Formula  Case  Functional  Remark  Result
the gas-phase reaction SiH3OH → SiHOH + H2  -  r2SCAN-D4//PBE0-D3(BJ)  not checked against measurements  ΔH_rxn at 298 K 198.1 kJ mol⁻¹
unimolecular decomposition of the isolated, weakly bound SeBr(NH₂)⁻ complex to Se(NH₂)⁻ and atomic Br  -  ωB97M-V//ωB97X-D3(BJ)  not checked against measurements  E_diss at 0 K 2.55 eV
amorphous In-Ga-Zn oxide (In:Ga:Zn = 1:1:2)  H atom (neighbours Zn at 1.75 Å (which has 5 O); nearest O at 2.28 and 2.49 Å) with the most spin in its sphere at interstitial H (charge 0; as H on metal; nearest metals Zn at 1.7 Å, Zn at 2.3 Å, In at 2.7 Å, Ga at 2.7 Å and Zn at 3.0 Å)  HSE06 on r2SCAN geometries  a learned potential made the glass; this form is never the stable one in HSE06  site-projected s spin magnetisation (PAW sphere) 0.278 electrons
clean (111) surface of copper  reaction BuSH → SH* + C4H9* (BuSH = butanethiol), 0.88 nm² supercell, gas pressure 10 Pa  transition-state theory on optB88-vdW//r2SCAN+rVV10  r2SCAN+rVV10 missed its lab check on sticking probabilities; the product can fall back, so it assumes a further step that takes 1 s; with estimated vibrations  log10 of the net turnover frequency in s⁻¹ at 150 °C, neglecting competing reactions -4.6; log10 of the net turnover frequency in s⁻¹ at 250 °C, neglecting competing reactions -6.3; log10 of the net turnover frequency in s⁻¹ at 350 °C, neglecting competing reactions -7.5; log10 of the net turnover frequency in s⁻¹ at 450 °C, neglecting competing reactions -8.3